One impact of a neutral 25 eV Br atom on fluorinated monoclinic HfO2(-111) with 18.3 × 10¹⁴ F atoms/cm² (incident along the normal, on a line that passes 1.14 Å from F 1.0 Å above the top and 1.30 Å from Hf 0.5 Å below the top, slab at 0 K, depths below the host's highest atom, negative above it) was studied in r2SCAN molecular dynamics (remark: one trajectory, not a mean), where its projectile kinetic energy at 52.5 fs equals 6.51 eV, its projectile kinetic energy at 60.7 fs equals 4.58 eV, its projectile kinetic energy at 120.3 fs equals 1.54 eV, its projectile kinetic energy at 182.3 fs equals 1.52 eV, its projectile kinetic energy at 215.3 fs equals 1.53 eV and its projectile kinetic energy at 281.3 fs equals 1.65 eV.